DFT results

With r²SCAN+SOC, we obtain for Sc2SnN (11-20) (space group #194) (4.9 Å film) (remark: doubtful: it includes the strain energy of another functional's geometry) a specific surface energy of 1.52 J m-2.
With r2SCAN, we obtain for Nb7Mn6 (10-11) (space group #166) (4.2 Å film) a specific surface energy of 2.32 J m-2.
With r2SCAN, we obtain for CsPO2H2 (1 0 0) (space group #62) (12.7 Å film) a specific surface energy of 0.16 J m-2.
Calculations on CrFeSi (1 1 0) (space group #216) (9.4 Å film) with LDA (remark: doubtful: it includes the strain energy of another functional's geometry) yield a specific surface energy of 3.16 J m-2.